DFT results

formula  symmetry  method  density [g/cm³]  mean distance to the nearest neighbour [Å]  lattice constant a [Å]  lattice constant b [Å]  lattice constant c [Å]  β of the conventional cell [°]
In2Ga2NAs3  Pm  PBEsol  5.799  2.291  6.529  3.867  6.895  91.09